Relaxed structures from a DFT study of these cases:
- an S vacancy with added 2 F near the interface of amorphous HfO2 on monolayer MoS2
- an S vacancy near the interface of amorphous HfO2 on monolayer MoS2

They can include metastable forms and reference structures, such as a clean host or a free molecule. Learned potentials proposed many of the starting structures, and made any amorphous part.

A periodic cell (F2H8Hf46Mo16O96S31, charge -1, net moment 1 μB), relaxed in r2SCAN+rVV10:
199
Lattice="12.6898 0 0 0 10.9897 0 0 0 19.6023" pbc="T T T"
S 2.039 9.696 1.311
S 0.378 1.518 1.389
S 3.653 1.517 1.419
S 2.072 4.239 1.416
S 0.451 6.959 1.395
S 3.681 7 1.424
S 11.507 9.786 1.437
S 6.84 1.528 1.547
S 11.539 4.244 1.495
S 5.26 4.277 1.478
S 9.96 7.003 1.534
S 5.253 9.828 1.492
S 8.373 9.823 1.546
S 9.946 1.551 1.58
S 8.403 4.286 1.577
S 6.85 7.058 1.553
Mo 1.986 0.547 2.818
Mo 0.46 8.817 2.911
Mo 11.58 0.605 3.043
Mo 5.213 0.652 3.047
Mo 0.493 3.329 3.001
Mo 3.662 3.355 2.974
Mo 2.069 6.08 2.957
Mo 5.23 6.113 3.039
Mo 11.588 6.089 3.028
Mo 3.629 8.862 2.962
Mo 9.979 8.852 3.049
Mo 8.395 0.629 3.147
Mo 6.803 3.363 3.098
Mo 9.995 3.369 3.127
Mo 8.396 6.118 3.122
Mo 6.784 8.883 3.078
F 3.852 1.722 4.259
S 2.02 9.779 4.45
S 0.594 1.48 4.522
S 2.087 4.244 4.531
S 0.521 7.021 4.511
S 3.608 7.043 4.537
S 11.62 9.723 4.534
S 5.171 4.285 4.595
S 11.647 4.278 4.609
S 10.029 7.027 4.631
S 6.769 7.051 4.637
S 8.384 9.741 4.628
S 5.146 9.802 4.583
S 6.76 1.535 4.669
S 10.05 1.52 4.687
S 8.386 4.285 4.684
F 3.372 0.264 6.136
H 9.015 10.078 6.714
H 11.386 7.498 7.083
H 9.203 3.382 7.173
O 12.199 10.675 7.22
O 12.277 2.538 7.33
O 2.926 2.493 7.41
O 12.302 7.537 7.386
O 9.468 10.638 7.352
Hf 10.95 1.145 7.505
H 6.529 5.391 7.463
O 1.729 4.819 7.642
O 7.024 6.227 7.551
O 3.886 6.467 7.702
O 5.607 3.831 7.83
O 9.142 2.759 7.916
O 4.595 9.68 7.871
O 2.167 9.678 7.957
Hf 3.372 0.541 8.063
O 5.452 1.041 8.225
Hf 3.785 4.517 8.274
O 11.213 4.953 8.335
Hf 1.222 2.898 8.395
Hf 0.255 9.305 8.384
O 7.815 8.914 8.494
Hf 0.284 5.845 8.578
Hf 3.504 8.135 8.624
Hf 6.868 2.54 8.659
Hf 6.226 10.156 8.863
O 1.344 1.053 9.15
O 1.509 7.493 9.078
O 7.773 0.619 9.248
Hf 7.459 6.961 9.282
O 10.724 0.676 9.407
Hf 9.359 9.992 9.41
O 9.38 6.403 9.461
O 10.965 8.803 9.451
O 7.737 4.388 9.581
Hf 9.86 4.359 9.638
O 5.575 7.998 9.604
O 3.13 3.178 9.748
O 0.749 4.263 9.895
O 3.437 0.091 10.228
O 4.02 5.45 10.201
O 0.68 9.719 10.348
O 6.223 2.491 10.53
O 12.444 6.53 10.504
O 11.379 3.147 10.597
O 3.31 8.234 10.751
O 6.072 10.522 10.796
O 8.694 8.495 10.877
O 8.833 2.607 11.004
Hf 10.477 7.318 10.97
Hf 1.506 0.516 11.087
O 6.774 6.171 11.149
Hf 1.123 7.958 11.173
Hf 10.605 1.503 11.308
Hf 4.884 6.918 11.283
O 9.163 10.883 11.321
Hf 7.391 1.014 11.417
O 10.513 5.296 11.406
Hf 3.266 3.979 11.538
Hf 7.127 4.109 11.574
Hf 12.459 4.643 11.662
Hf 4.282 10.147 11.797
O 1.774 5.348 12.003
O 2.066 2.25 12.124
O 12.343 0.727 12.173
O 11.908 8.261 12.158
O 5.208 4.168 12.37
O 2.317 10.215 12.45
O 5.469 8.563 12.495
Hf 8.543 9.263 12.776
O 4.789 0.57 13.034
O 7.16 2.372 13.043
O 9.566 7.358 13.018
O 1.801 7.842 13.023
O 8.478 4.639 13.058
O 4.039 6.469 13.147
O 7.404 10.831 13.178
O 10.099 1.661 13.293
O 12.578 3.54 13.397
O 10.233 9.805 13.546
O 3.072 3.975 13.742
O 12.467 6.12 13.665
Hf 2.067 6.036 14
Hf 11.481 0.327 14.119
Hf 1.608 2.547 14.141
Hf 11.35 7.914 14.08
O 6.313 5.925 14.245
Hf 8.831 2.971 14.284
Hf 5.293 7.706 14.325
Hf 6.155 0.851 14.418
Hf 8.346 6.251 14.412
O 7.47 8.281 14.401
Hf 1.892 9.425 14.361
Hf 4.934 4.435 14.485
O 12.549 9.565 14.56
O 2.021 0.502 14.671
O 3.832 9.054 14.845
O 5.082 2.462 15.152
Hf 11.855 4.742 15.187
O 10.282 6.13 15.161
O 1.223 4.536 15.343
O 0.056 1.708 15.354
O 1.63 7.508 15.372
O 7.813 1.737 15.523
O 10.477 3.224 15.476
O 8.107 4.49 15.531
O 3.722 5.809 15.5
O 5.988 10.276 15.661
O 10.495 0.49 15.81
O 10.235 8.671 15.892
O 2.562 2.559 16.121
O 12.282 6.5 16.436
O 5.528 7.776 16.362
O 8.148 6.915 16.516
O 5.577 4.459 16.623
Hf 7.351 8.867 16.565
O 1.938 9.642 16.641
Hf 1.58 0.68 16.717
Hf 4.184 9.479 16.843
Hf 11.524 2.045 17.035
Hf 4.522 2.419 17.113
Hf 10.475 7.081 17.126
O 12.125 4.04 17.176
O 8.379 10.466 17.17
O 3.635 0.491 17.311
Hf 1.523 3.951 17.304
Hf 7.492 5.027 17.339
Hf 1.125 7.701 17.251
O 12.38 0.09 17.43
Hf 10.577 10.145 17.365
Hf 8.038 1.496 17.475
Hf 4.085 5.959 17.468
O 3.354 7.89 17.803
O 6.096 1.51 17.909
O 1.923 5.894 17.868
O 11.943 8.435 17.929
O 0.854 2.177 18.015
O 8.103 3.378 18.138
O 3.542 3.961 18.077
O 5.958 9.4 18.142
O 10.04 1.231 18.181
O 9.475 5.6 18.23
O 9.356 8.504 18.336
O 5.945 6.064 18.515
H 6.15 10.271 18.523
H 9.874 4.806 18.603
H 6.136 6.872 19.01
H 9.359 8.286 19.274

A periodic cell (F2H8Hf46Mo16O96S31, charge -3, net moment 1 μB), relaxed in r2SCAN+rVV10:
199
Lattice="12.6898 0 0 0 10.9897 0 0 0 19.6023" pbc="T T T"
S 2.049 9.714 1.213
S 0.376 1.551 1.333
S 3.646 1.572 1.281
S 0.467 6.978 1.332
S 2.103 4.244 1.386
S 3.707 7.009 1.351
S 11.506 9.832 1.386
S 5.278 4.276 1.475
S 11.545 4.272 1.457
S 9.975 7.038 1.499
S 6.874 7.098 1.52
S 5.281 9.941 1.493
S 8.391 9.871 1.528
S 6.84 1.554 1.566
S 9.956 1.597 1.565
S 8.418 4.314 1.563
Mo 2.036 0.581 2.689
Mo 0.473 8.852 2.831
Mo 0.501 3.35 2.947
Mo 2.095 6.113 2.898
Mo 3.622 8.884 2.866
Mo 11.601 0.645 3.001
Mo 5.097 0.828 3.034
Mo 3.685 3.298 2.964
Mo 11.611 6.121 2.98
Mo 5.243 6.154 2.993
Mo 6.82 8.913 3.049
Mo 10 8.886 3.013
Mo 8.443 0.655 3.139
Mo 6.837 3.4 3.098
Mo 10.016 3.409 3.112
Mo 8.417 6.151 3.096
S 2.048 9.827 4.35
S 0.674 1.496 4.445
S 0.552 7.065 4.444
F 3.998 1.918 4.512
S 2.105 4.269 4.48
S 3.62 7.093 4.47
S 11.658 9.755 4.477
S 5.128 9.878 4.507
S 5.196 4.345 4.567
S 11.685 4.316 4.569
S 6.778 7.085 4.6
S 10.063 7.062 4.595
S 8.406 9.765 4.604
S 6.795 1.573 4.676
S 10.094 1.556 4.689
S 8.414 4.329 4.675
F 3.273 0.258 6.178
H 9.011 10.09 6.665
H 11.489 7.499 6.91
H 9.149 3.362 7.146
O 12.194 10.678 7.239
O 9.458 10.609 7.347
Hf 10.931 1.142 7.446
O 2.926 2.509 7.445
O 12.258 2.538 7.365
H 6.508 5.394 7.433
O 12.333 7.534 7.378
O 6.999 6.224 7.568
O 1.712 4.814 7.66
O 3.87 6.454 7.723
O 9.113 2.772 7.92
O 5.597 3.828 7.854
O 4.577 9.679 7.888
O 2.155 9.667 7.996
Hf 3.36 0.543 8.069
O 5.44 1.037 8.236
Hf 3.77 4.501 8.272
O 11.205 4.951 8.347
Hf 1.208 2.897 8.404
Hf 0.243 9.301 8.383
O 7.798 8.902 8.505
Hf 6.858 2.532 8.646
Hf 0.272 5.845 8.577
Hf 3.491 8.126 8.63
Hf 6.214 10.149 8.86
O 1.502 7.478 9.103
O 7.759 0.606 9.246
O 1.341 1.051 9.161
Hf 7.445 6.949 9.287
O 10.683 0.689 9.374
Hf 9.35 9.988 9.389
O 9.368 6.394 9.463
O 10.958 8.799 9.459
Hf 9.846 4.348 9.631
O 7.724 4.387 9.592
O 5.563 7.989 9.611
O 3.126 3.174 9.772
O 0.739 4.258 9.909
O 4.006 5.447 10.214
O 3.427 0.091 10.251
O 0.669 9.714 10.357
O 6.22 2.479 10.527
O 12.43 6.524 10.51
O 11.366 3.143 10.602
O 3.301 8.233 10.762
O 6.058 10.513 10.797
O 8.684 8.485 10.881
O 8.822 2.594 10.996
Hf 10.463 7.312 10.968
Hf 1.503 0.509 11.092
O 6.762 6.162 11.16
Hf 1.111 7.954 11.179
Hf 10.593 1.487 11.283
Hf 4.874 6.913 11.287
O 9.152 10.871 11.313
Hf 7.382 1.003 11.413
O 10.499 5.29 11.407
Hf 3.255 3.983 11.549
Hf 7.115 4.095 11.575
Hf 12.444 4.64 11.663
Hf 4.271 10.137 11.807
O 1.758 5.348 12.015
O 2.057 2.243 12.136
O 12.33 0.721 12.159
O 11.897 8.252 12.161
O 5.198 4.149 12.375
O 5.464 8.555 12.502
O 2.307 10.206 12.46
Hf 8.529 9.25 12.777
O 7.152 2.357 13.042
O 9.557 7.347 13.018
O 1.791 7.837 13.032
O 4.783 0.551 13.05
O 8.473 4.622 13.051
O 4.026 6.461 13.144
O 7.395 10.821 13.179
O 10.089 1.651 13.277
O 12.57 3.539 13.4
O 10.222 9.796 13.537
O 12.458 6.118 13.674
O 3.061 3.974 13.752
Hf 2.059 6.034 14.011
Hf 11.47 0.322 14.108
Hf 1.597 2.544 14.148
Hf 11.337 7.907 14.084
O 6.305 5.912 14.229
Hf 8.821 2.955 14.283
Hf 5.286 7.692 14.332
Hf 6.151 0.833 14.434
Hf 8.336 6.236 14.408
O 7.462 8.264 14.401
Hf 1.883 9.417 14.373
Hf 4.926 4.427 14.494
O 12.538 9.56 14.549
O 2.01 0.495 14.67
O 3.824 9.043 14.851
O 5.067 2.446 15.148
Hf 11.846 4.734 15.193
O 10.274 6.116 15.158
O 0.042 1.701 15.342
O 1.215 4.534 15.35
O 1.607 7.503 15.381
O 7.807 1.722 15.526
O 10.47 3.213 15.466
O 8.091 4.473 15.515
O 3.722 5.819 15.499
O 5.982 10.257 15.671
O 10.489 0.476 15.795
O 10.222 8.653 15.877
O 2.545 2.555 16.119
O 12.269 6.488 16.449
O 5.524 7.758 16.356
O 8.143 6.883 16.498
O 5.572 4.449 16.598
Hf 7.356 8.834 16.597
O 1.924 9.636 16.638
Hf 1.571 0.673 16.715
Hf 4.188 9.476 16.851
Hf 11.513 2.031 17.033
Hf 4.507 2.416 17.116
Hf 10.46 7.071 17.127
O 8.374 10.459 17.127
O 12.112 4.029 17.17
O 3.627 0.482 17.289
Hf 1.513 3.948 17.315
Hf 7.493 5.003 17.34
Hf 1.111 7.699 17.267
O 12.371 0.077 17.407
Hf 10.562 10.139 17.364
Hf 8.017 1.472 17.489
Hf 4.085 5.964 17.481
O 3.338 7.887 17.778
O 6.08 1.522 17.885
O 1.914 5.896 17.854
O 11.907 8.435 17.915
O 0.835 2.166 17.993
O 8.133 3.355 18.103
O 3.532 3.971 18.051
O 5.957 9.33 18.145
O 10.035 1.196 18.163
O 9.46 5.589 18.216
O 9.289 8.49 18.29
O 5.952 6.015 18.493
H 9.854 4.84 18.679
H 6.133 10.083 18.725
H 6.155 6.649 19.201
H 9.239 8.305 19.237

A periodic cell (F2H8Hf46Mo16O96S31, charge +1, net moment 1 μB), relaxed in r2SCAN+rVV10:
199
Lattice="12.6898 0 0 0 10.9897 0 0 0 19.6023" pbc="T T T"
S 0.61 4.124 1.397
S 11.722 6.841 1.423
S 0.642 9.614 1.422
S 5.361 1.336 1.513
S 8.525 1.347 1.476
S 11.748 1.329 1.467
S 2.227 1.369 1.466
S 3.841 4.145 1.472
S 6.948 4.097 1.498
S 10.138 4.077 1.464
S 8.525 6.845 1.472
S 2.232 6.857 1.467
S 5.368 6.882 1.54
S 3.835 9.624 1.485
S 6.955 9.605 1.528
S 10.139 9.612 1.471
Mo 2.214 3.255 2.919
Mo 0.648 0.411 3.004
Mo 10.139 0.441 3.018
Mo 8.551 3.184 3.028
Mo 11.747 3.179 3.01
Mo 0.622 5.932 2.988
Mo 10.135 5.929 2.997
Mo 2.219 8.695 3.007
Mo 8.552 8.672 3.036
Mo 11.754 8.672 2.979
Mo 3.77 0.429 3.051
Mo 6.957 0.439 3.075
Mo 5.37 3.177 3.067
Mo 3.799 5.941 3.063
Mo 6.962 5.934 3.059
Mo 5.381 8.692 3.09
F 2.172 1.081 4.292
S 0.659 4.078 4.544
S 11.722 6.835 4.53
S 0.639 9.589 4.543
S 10.174 9.567 4.529
S 5.338 1.348 4.619
S 11.744 1.346 4.553
S 8.564 1.364 4.598
S 3.749 4.064 4.605
S 6.976 4.093 4.607
S 10.158 4.101 4.567
S 5.383 6.842 4.636
S 8.573 6.841 4.588
S 2.188 6.858 4.578
S 3.766 9.607 4.613
S 6.989 9.593 4.638
F 2.975 1.343 6.644
H 12.14 7.862 6.649
H 9.579 9.928 6.664
H 9.605 3.416 7.074
O 0.218 7.779 7.228
O 12.535 10.636 7.151
O 12.55 2.533 7.256
O 9.748 10.641 7.289
Hf 11.283 1.091 7.373
H 6.903 5.46 7.367
O 7.406 6.284 7.497
O 4.194 6.552 7.622
O 9.521 2.832 7.847
O 5.958 3.934 7.817
O 5.043 9.777 7.788
O 2.046 4.721 7.934
O 2.648 9.811 7.965
O 5.906 1.101 8.127
Hf 3.849 0.524 8.179
Hf 4.187 4.697 8.346
Hf 0.719 6.134 8.368
O 11.974 4.804 8.468
O 8.277 8.891 8.493
Hf 0.731 9.508 8.472
Hf 7.279 2.632 8.585
O 3.407 2.652 8.632
Hf 3.977 8.214 8.615
Hf 1.019 3.001 8.768
Hf 6.741 10.205 8.76
O 1.972 7.633 9.042
O 8.224 0.665 9.192
Hf 7.917 6.929 9.24
O 11.139 0.667 9.309
O 1.419 1.106 9.284
O 9.906 6.36 9.346
O 11.466 8.8 9.415
Hf 9.834 9.973 9.369
O 8.178 4.473 9.55
O 5.988 7.987 9.518
Hf 10.312 4.327 9.626
O 4.183 3.04 9.806
O 3.809 0.195 10.208
O 4.294 5.544 10.203
O 12.058 3.084 10.34
O 0.275 6.453 10.356
O 6.754 2.534 10.475
O 1.711 3.886 10.495
O 1.185 9.711 10.453
O 3.772 8.302 10.736
O 6.508 10.564 10.68
O 9.203 8.476 10.832
O 9.433 2.699 10.878
Hf 10.948 7.285 10.919
O 7.196 6.228 11.104
Hf 1.91 0.551 11.178
Hf 11.093 1.519 11.213
Hf 1.614 7.889 11.192
O 9.646 10.91 11.247
Hf 7.856 1.029 11.342
Hf 5.31 6.959 11.299
O 11.02 5.228 11.351
Hf 3.519 4.028 11.582
Hf 7.528 4.165 11.558
Hf 0.3 4.698 11.746
Hf 4.744 10.219 11.767
O 2.213 5.631 12.041
O 12.384 8.168 12.087
O 0.1 0.777 12.171
O 2.672 2.182 12.254
O 5.612 4.271 12.301
O 5.92 8.632 12.442
O 2.846 10.302 12.506
Hf 9.022 9.281 12.733
O 5.338 0.645 12.935
O 7.663 2.418 12.941
O 8.917 4.695 12.992
O 10.047 7.368 12.967
O 2.241 7.95 13.059
O 7.888 10.865 13.102
O 10.558 1.713 13.194
O 4.503 6.578 13.182
O 0.402 3.553 13.375
O 10.718 9.828 13.474
O 3.478 4.103 13.697
O 0.23 6.135 13.667
Hf 11.911 0.391 14.108
Hf 2.524 6.145 14.061
Hf 11.808 7.959 14.053
Hf 2.106 2.565 14.206
Hf 9.3 3.027 14.225
O 6.764 6.003 14.214
Hf 5.796 7.826 14.319
Hf 6.649 0.896 14.379
Hf 5.377 4.53 14.449
Hf 8.809 6.294 14.374
O 7.96 8.332 14.353
Hf 2.351 9.502 14.396
O 0.309 9.633 14.498
O 2.517 0.546 14.734
O 4.276 9.077 14.876
O 5.528 2.519 15.075
O 10.754 6.19 15.136
Hf 12.31 4.791 15.219
O 0.515 1.734 15.345
O 10.949 3.261 15.42
O 1.674 4.586 15.364
O 2.028 7.585 15.411
O 8.275 1.8 15.46
O 8.575 4.532 15.471
O 4.153 5.847 15.514
O 6.459 10.29 15.574
O 10.924 0.551 15.783
O 10.708 8.723 15.846
O 3.018 2.612 16.135
O 8.606 6.945 16.445
O 6.005 7.827 16.363
O 0.036 6.522 16.487
O 6.039 4.508 16.572
Hf 7.829 8.911 16.57
O 2.379 9.681 16.699
Hf 2.04 0.717 16.766
Hf 4.639 9.513 16.865
Hf 11.976 2.08 17.033
Hf 4.998 2.474 17.06
Hf 10.903 7.127 17.106
O 8.83 10.551 17.096
O 12.566 4.067 17.18
O 4.105 0.541 17.308
Hf 1.97 4 17.324
Hf 7.959 5.076 17.292
Hf 1.552 7.743 17.297
Hf 10.998 10.196 17.335
O 0.119 0.128 17.413
Hf 8.509 1.571 17.436
Hf 4.553 5.996 17.468
O 3.821 7.919 17.826
O 6.571 1.567 17.861
O 2.374 5.934 17.884
O 12.327 8.487 17.944
O 1.294 2.216 18.031
O 4.013 4.005 18.043
O 8.589 3.443 18.099
O 6.411 9.519 18.108
O 10.487 1.275 18.173
O 9.908 5.668 18.211
O 9.653 8.533 18.209
H 6.588 10.414 18.443
O 6.446 6.086 18.49
H 10.287 4.885 18.628
H 6.622 6.861 19.036
H 9.518 8.386 19.151

A periodic cell (F2H8Hf46Mo16O96S31), relaxed in r2SCAN+rVV10:
199
Lattice="12.6898 0 0 0 10.9897 0 0 0 19.6023" pbc="T T T"
S 3.814 1.493 1.395
S 2.212 4.228 1.423
S 0.615 6.959 1.429
S 3.823 6.986 1.439
S 2.192 9.747 1.4
S 0.603 1.454 1.465
S 7.004 1.482 1.523
S 5.406 4.249 1.461
S 11.711 4.208 1.508
S 7.006 7.005 1.532
S 10.132 6.964 1.536
S 5.408 9.772 1.479
S 8.54 9.779 1.544
S 11.687 9.756 1.468
S 10.137 1.501 1.592
S 8.569 4.237 1.567
Mo 2.222 0.572 2.961
Mo 5.368 0.595 3.013
Mo 0.658 3.294 3.025
Mo 3.8 3.327 2.95
Mo 2.225 6.061 2.982
Mo 5.385 6.078 3.034
Mo 11.753 6.058 3.045
Mo 0.622 8.803 2.968
Mo 3.788 8.845 2.985
Mo 8.549 0.585 3.137
Mo 11.755 0.56 3.087
Mo 6.949 3.316 3.077
Mo 10.158 3.328 3.13
Mo 8.551 6.075 3.11
Mo 6.944 8.832 3.068
Mo 10.143 8.812 3.058
F 3.793 1.551 4.145
S 2.259 4.219 4.546
S 0.677 6.985 4.55
S 2.187 9.736 4.513
S 0.726 1.464 4.588
S 6.893 1.491 4.646
S 5.319 4.227 4.578
S 11.799 4.243 4.627
S 3.78 7.014 4.553
S 6.93 7.003 4.63
S 10.173 6.982 4.632
S 8.537 9.698 4.62
S 11.762 9.682 4.578
S 5.324 9.775 4.586
S 10.184 1.482 4.687
S 8.53 4.24 4.669
F 3.465 0.281 6.122
H 9.016 10.073 6.73
H 11.307 7.503 7.129
H 9.182 3.396 7.183
O 12.136 10.68 7.209
O 12.243 2.539 7.289
O 2.862 2.477 7.386
O 12.242 7.545 7.365
O 9.404 10.686 7.362
Hf 10.906 1.161 7.539
H 6.478 5.396 7.47
O 6.971 6.235 7.54
O 1.681 4.824 7.621
O 3.833 6.483 7.688
O 5.552 3.838 7.819
O 9.112 2.761 7.915
O 2.116 9.7 7.922
O 4.551 9.685 7.872
Hf 3.33 0.547 8.066
O 5.406 1.05 8.23
Hf 3.736 4.536 8.272
O 11.163 4.957 8.321
Hf 1.174 2.903 8.386
Hf 0.203 9.312 8.379
O 7.773 8.927 8.487
Hf 0.234 5.851 8.567
Hf 3.451 8.148 8.618
Hf 6.816 2.551 8.665
Hf 6.182 10.165 8.863
O 1.279 1.062 9.148
O 1.454 7.511 9.056
O 7.726 0.635 9.255
Hf 7.411 6.972 9.275
O 10.692 0.676 9.432
O 10.914 8.81 9.437
Hf 9.311 10.005 9.42
O 9.333 6.413 9.452
O 7.689 4.394 9.573
Hf 9.811 4.371 9.636
O 5.528 8.005 9.597
O 3.076 3.186 9.729
O 0.699 4.275 9.88
O 3.383 0.101 10.216
O 3.97 5.456 10.19
O 0.631 9.726 10.337
O 6.17 2.505 10.532
O 12.395 6.539 10.492
O 11.331 3.156 10.588
O 3.256 8.24 10.738
O 6.023 10.53 10.794
O 8.647 8.507 10.872
O 8.781 2.623 11.01
Hf 10.427 7.327 10.965
Hf 1.445 0.526 11.086
O 6.726 6.18 11.141
Hf 1.072 7.965 11.164
Hf 10.552 1.522 11.322
Hf 4.834 6.927 11.274
O 9.112 10.897 11.327
Hf 7.338 1.027 11.42
O 10.463 5.306 11.401
Hf 3.215 3.981 11.529
Hf 7.079 4.122 11.575
Hf 12.411 4.651 11.654
Hf 4.23 10.161 11.79
O 1.725 5.352 11.991
O 2.012 2.261 12.113
O 12.291 0.737 12.181
O 11.857 8.271 12.151
O 5.156 4.181 12.365
O 2.265 10.226 12.441
O 5.409 8.572 12.488
Hf 8.492 9.275 12.773
O 4.737 0.59 13.021
O 7.106 2.386 13.048
O 9.512 7.369 13.016
O 1.748 7.851 13.013
O 8.425 4.652 13.065
O 3.986 6.475 13.14
O 7.35 10.842 13.178
O 10.044 1.674 13.304
O 12.523 3.547 13.39
O 10.18 9.814 13.552
O 3.02 3.981 13.734
O 12.415 6.128 13.655
Hf 2.013 6.043 13.989
Hf 11.425 0.336 14.126
Hf 1.553 2.556 14.135
Hf 11.299 7.924 14.074
O 6.26 5.935 14.248
Hf 8.776 2.985 14.293
Hf 5.231 7.711 14.314
Hf 6.099 0.871 14.408
Hf 8.293 6.266 14.414
O 7.412 8.296 14.394
Hf 1.838 9.436 14.35
Hf 4.88 4.445 14.479
O 12.497 9.574 14.56
O 1.965 0.512 14.668
O 3.779 9.07 14.835
O 5.031 2.478 15.157
Hf 11.802 4.754 15.179
O 10.229 6.146 15.16
O 1.168 4.542 15.334
O 0.002 1.718 15.36
O 1.585 7.517 15.36
O 7.756 1.748 15.532
O 10.422 3.238 15.481
O 8.057 4.511 15.543
O 3.665 5.815 15.494
O 5.928 10.3 15.657
O 10.436 0.504 15.818
O 10.193 8.686 15.9
O 2.509 2.567 16.121
O 12.233 6.51 16.424
O 5.466 7.789 16.354
O 8.095 6.949 16.529
Hf 7.281 8.894 16.536
O 5.522 4.477 16.635
O 1.885 9.652 16.636
Hf 1.523 0.691 16.715
Hf 4.118 9.489 16.834
Hf 11.466 2.06 17.036
Hf 4.469 2.424 17.115
Hf 10.431 7.092 17.126
O 12.073 4.054 17.174
Hf 1.08 7.705 17.239
O 8.324 10.462 17.203
O 3.576 0.501 17.317
Hf 1.468 3.959 17.295
Hf 7.433 5.051 17.343
O 12.324 0.105 17.442
Hf 10.528 10.151 17.365
Hf 7.981 1.508 17.483
Hf 4.032 5.964 17.46
O 3.299 7.899 17.811
O 6.038 1.511 17.93
O 1.874 5.896 17.872
O 11.92 8.438 17.935
O 0.8 2.191 18.027
O 3.492 3.964 18.085
O 5.893 9.418 18.133
O 9.978 1.261 18.191
O 8.019 3.395 18.154
O 9.429 5.608 18.229
O 9.373 8.515 18.385
O 5.886 6.122 18.526
H 6.088 10.303 18.478
H 9.83 4.794 18.556
H 6.063 7.008 18.871
H 9.488 8.273 19.31
